With PET-OMat-S (machine-learned potential), we obtain for Ni<sub>4</sub>Ag<sub>5</sub>Sn<sub>3</sub> in P3m1 (under 3 GPa pressure) a volume per atom of 16 Å³ per atom.
Calculations on HfNbCN in P4/mmm with rev-vdW-DF2 yield a formation enthalpy of -1.2 eV per atom.
Calculations on cubic TaN with r2SCAN yield a bulk modulus K of 353 GPa. Measurements on TaN (phase not stated) find a bulk modulus of 288 GPa.
With PBEsol, we obtain for AlCoNi in I4mm a calculated density of 7.184 g/cm^3, an average nearest-neighbor distance of 2.433 angstrom, a cell length a of 2.760 angstrom and an average of the 12 shortest interatomic distances from the Al site of 2.543 angstrom.
Calculations on Pb<sub>2</sub>WO<sub>5</sub> in C2/m with PET-OMat-S (machine-learned potential) yield a volume per atom of 19 Å³ per atom.
Calculations on SrCd<sub>2</sub>As<sub>2</sub> in P-3m1 (ε<sub>biax</sub> = +2.4% in the (0001) plane) with PBEsol yield a lowest zone-centre optic mode frequency (negative when imaginary) of 57.57 1/cm.
With PBE, we obtain for a sheet of NbTe2 a D(E) averaged from about 0.2 eV below to about 0.2 eV above E<sub>F</sub> of 1.047 states/eV per atom and an in-plane ⟨Y<sub>2D</sub>⟩ of 54.42 N/m.
Calculations on Ga<sub>5</sub>As<sub>3</sub>Sb<sub>2</sub> in R3m (under 4 GPa pressure) with PBE yield a cell length a of 4.109 angstrom, a c-axis lattice parameter of 50.39 angstrom, a calculated density of 5.523 g/cm^3, an average nearest-neighbor distance of 2.475 angstrom, a d<sub>min</sub>(As–first shell) of 2.434 angstrom and a longest center-to-vertex distance in the As coordination polyhedron of 2.491 angstrom.